First-principles data

| crystal | space group | system | method | remark | result |
|---|---|---|---|---|---|
| TiSi2 | Fddd | Br migration by the interstitial mechanism, at rest Br takes a site of Si and pushes that atom out, with a the shortest axis and c the longest, in the fastest direction, along [001] | r2SCAN+rVV10 + harmonic transition-state theory on rescaled r2SCAN geometries and vibrations | not checked against measurements; the small cell strains the saddle, raising its energy; most of the impurity would be trapped at vacancies, so a measured diffusivity would be lower | base-10 logarithm of the diffusivity D (m²/s) at 100 °C -39.1; base-10 logarithm of the diffusivity D (m²/s) at 400 °C -24.6; base-10 logarithm of the diffusivity D (m²/s) at 800 °C -17.9; apparent activation energy of the diffusion coefficient at 400 °C 2.40 eV; base-10 logarithm of the Arrhenius prefactor for diffusion in m²/s at 400 °C -6.7 |
| cubic Ni | #225 | O hopping between interstitial positions, ferromagnetic | RPBE + harmonic transition-state theory | this method missed its lab check on diffusivities | base-10 logarithm of the diffusivity D (m²/s) at 100 °C -14.7; base-10 logarithm of the diffusivity D (m²/s) at 400 °C -11.0; base-10 logarithm of the diffusivity D (m²/s) at 800 °C -9.3; apparent activation energy of the diffusion coefficient at 400 °C 0.62 eV; base-10 logarithm of the Arrhenius prefactor for diffusion in m²/s at 400 °C -6.4 |
| cubic Cu | #225 | He hopping between interstitial positions | r2SCAN+rVV10 + harmonic transition-state theory on rescaled r2SCAN geometries and vibrations | not checked against measurements; rough, as the barrier is comparable to kT; most of the impurity would be trapped at vacancies, so a measured diffusivity would be lower | base-10 logarithm of the diffusivity D (m²/s) at 100 °C -7.7; base-10 logarithm of the diffusivity D (m²/s) at 400 °C -7.2; base-10 logarithm of the diffusivity D (m²/s) at 800 °C -7.0; apparent activation energy of the diffusion coefficient at 400 °C 0.07 eV; base-10 logarithm of the Arrhenius prefactor for diffusion in m²/s at 400 °C -6.7 |
| Rh | Fm-3m | O migration by the interstitial mechanism | r2SCAN+rVV10 + harmonic transition-state theory on rescaled r2SCAN geometries and vibrations | the same calculation in r2SCAN missed its lab check on diffusivities | base-10 logarithm of the diffusivity D (m²/s) at 100 °C -27.2; base-10 logarithm of the diffusivity D (m²/s) at 400 °C -17.8; base-10 logarithm of the diffusivity D (m²/s) at 800 °C -13.5; apparent activation energy of the diffusion coefficient at 400 °C 1.55 eV; base-10 logarithm of the Arrhenius prefactor for diffusion in m²/s at 400 °C -6.2 |
| tetragonal CuAl2 | #140 | F hopping between interstitial positions, in the slowest direction, within the (001) plane | PBEsol + harmonic transition-state theory on rescaled r2SCAN geometries and vibrations | not checked against measurements | base-10 logarithm of the diffusivity D (m²/s) at 100 °C -23.1; base-10 logarithm of the diffusivity D (m²/s) at 400 °C -15.5; base-10 logarithm of the diffusivity D (m²/s) at 800 °C -12.0; apparent activation energy of the diffusion coefficient at 400 °C 1.26 eV; base-10 logarithm of the Arrhenius prefactor for diffusion in m²/s at 400 °C -6.1 |
| cubic Al3Sc | #221 | P hopping between interstitial positions | RPBE + harmonic transition-state theory on rescaled r2SCAN geometries and vibrations | not checked against measurements; most of the impurity would be trapped at vacancies, so a measured diffusivity would be lower | base-10 logarithm of the diffusivity D (m²/s) at 100 °C -27.6; base-10 logarithm of the diffusivity D (m²/s) at 400 °C -18.2; base-10 logarithm of the diffusivity D (m²/s) at 800 °C -13.9; apparent activation energy of the diffusion coefficient at 400 °C 1.55 eV; base-10 logarithm of the Arrhenius prefactor for diffusion in m²/s at 400 °C -6.6 |
| hexagonal TaN | #187 | F hopping between interstitial positions, in the slowest direction, within the (001) plane | PBEsol + harmonic transition-state theory on rescaled r2SCAN geometries and vibrations | not checked against measurements; a lower path may have been missed | base-10 logarithm of the diffusivity D (m²/s) at 100 °C -65.2; base-10 logarithm of the diffusivity D (m²/s) at 400 °C -38.8; base-10 logarithm of the diffusivity D (m²/s) at 800 °C -26.6; apparent activation energy of the diffusion coefficient at 400 °C 4.39 eV; base-10 logarithm of the Arrhenius prefactor for diffusion in m²/s at 400 °C -6.0 |
| trigonal Nb2N | #162 | H hopping between interstitial positions, no tunneling, in the fastest direction, within the (001) plane | r2SCAN+rVV10 + harmonic transition-state theory on rescaled r2SCAN geometries and vibrations | not checked against measurements; reaching this path from the most stable site may cost more | base-10 logarithm of the diffusivity D (m²/s) at 100 °C -14.5; base-10 logarithm of the diffusivity D (m²/s) at 400 °C -10.8; base-10 logarithm of the diffusivity D (m²/s) at 800 °C -9.2; apparent activation energy of the diffusion coefficient at 400 °C 0.60 eV; base-10 logarithm of the Arrhenius prefactor for diffusion in m²/s at 400 °C -6.4 |
| cubic Ir | #225 | O hopping between interstitial positions | r2SCAN+rVV10 + harmonic transition-state theory on rescaled r2SCAN geometries and vibrations | the same calculation in r2SCAN missed its lab check on diffusivities; most of the impurity would be trapped at vacancies, so a measured diffusivity would be lower | base-10 logarithm of the diffusivity D (m²/s) at 100 °C -40.3; base-10 logarithm of the diffusivity D (m²/s) at 400 °C -25.1; base-10 logarithm of the diffusivity D (m²/s) at 800 °C -18.0; apparent activation energy of the diffusion coefficient at 400 °C 2.54 eV; base-10 logarithm of the Arrhenius prefactor for diffusion in m²/s at 400 °C -6.1 |
| cubic RuAl | #221 | Cl hopping between interstitial positions | RPBE + harmonic transition-state theory on rescaled r2SCAN geometries and vibrations | not checked against measurements; the small cell strains the saddle, raising its energy; most of the impurity would be trapped at vacancies, so a measured diffusivity would be lower | base-10 logarithm of the diffusivity D (m²/s) at 100 °C -22.5; base-10 logarithm of the diffusivity D (m²/s) at 400 °C -15.3; base-10 logarithm of the diffusivity D (m²/s) at 800 °C -11.9; apparent activation energy of the diffusion coefficient at 400 °C 1.21 eV; base-10 logarithm of the Arrhenius prefactor for diffusion in m²/s at 400 °C -6.3 |
| cubic TiN | #225 | H hopping between interstitial positions, no tunneling | r2SCAN + harmonic transition-state theory | not checked against measurements | base-10 logarithm of the diffusivity D (m²/s) at 100 °C -11.6; base-10 logarithm of the diffusivity D (m²/s) at 400 °C -9.2; base-10 logarithm of the diffusivity D (m²/s) at 800 °C -8.2; apparent activation energy of the diffusion coefficient at 400 °C 0.39 eV; base-10 logarithm of the Arrhenius prefactor for diffusion in m²/s at 400 °C -6.3 |
| Au | Fm-3m | O migration by the interstitial mechanism | r2SCAN + harmonic transition-state theory | this method missed its lab check on diffusivities; most of the impurity would be trapped at vacancies, so a measured diffusivity would be lower | base-10 logarithm of the diffusivity D (m²/s) at 100 °C -13.6; base-10 logarithm of the diffusivity D (m²/s) at 400 °C -10.3; base-10 logarithm of the diffusivity D (m²/s) at 800 °C -8.8; apparent activation energy of the diffusion coefficient at 400 °C 0.54 eV; base-10 logarithm of the Arrhenius prefactor for diffusion in m²/s at 400 °C -6.3 |
| an extra N atom in amorphous Ru50Ta50 | - | mean over cells, no tunneling | PBEsol + harmonic transition-state theory on rescaled r2SCAN geometries and vibrations | not checked against measurements; for H in metallic glasses such barriers are mostly above the measured ones; a learned potential made the glass; may be off by several orders of magnitude | lg(D/(m²·s⁻¹)) at 25 °C -35.7; lg(D/(m²·s⁻¹)) at 100 °C -29.8; lg(D/(m²·s⁻¹)) at 400 °C -19.5 |
| one additional F atom incorporated in an amorphous Ru50Ta50 matrix | - | mean over cells, no tunneling | r2SCAN + harmonic transition-state theory | not checked against measurements; a saddle's energy may be too low, if the glass itself settled; for H in metallic glasses such barriers are mostly above the measured ones; a learned potential made the glass; may be off by several orders of magnitude | lg(D/(m²·s⁻¹)) at 25 °C -36.6; lg(D/(m²·s⁻¹)) at 100 °C -30.5; lg(D/(m²·s⁻¹)) at 400 °C -19.9 |
| cubic Ta | #229 | C hopping between interstitial positions | PBEsol + harmonic transition-state theory on rescaled r2SCAN geometries and vibrations | the same calculation in r2SCAN missed its lab check on diffusivities | base-10 logarithm of the diffusivity D (m²/s) at 100 °C -27.5; base-10 logarithm of the diffusivity D (m²/s) at 400 °C -18.2; base-10 logarithm of the diffusivity D (m²/s) at 800 °C -13.8; apparent activation energy of the diffusion coefficient at 400 °C 1.55 eV; base-10 logarithm of the Arrhenius prefactor for diffusion in m²/s at 400 °C -6.5 |
| orthorhombic TiSi | #62 | C hopping between interstitial positions, in the fastest direction, along [010] | PBEsol + harmonic transition-state theory on rescaled r2SCAN geometries and vibrations | not checked against measurements; reaching this path from the most stable site may cost more | base-10 logarithm of the diffusivity D (m²/s) at 100 °C -27.8; base-10 logarithm of the diffusivity D (m²/s) at 400 °C -18.4; base-10 logarithm of the diffusivity D (m²/s) at 800 °C -14.0; apparent activation energy of the diffusion coefficient at 400 °C 1.57 eV; base-10 logarithm of the Arrhenius prefactor for diffusion in m²/s at 400 °C -6.7 |